First-principles data

According to PBE, Pt3Cd3Sn2 [Pmm2] has a longest Pt–X distance (X = first-shell neighbor) of 3.147 Å.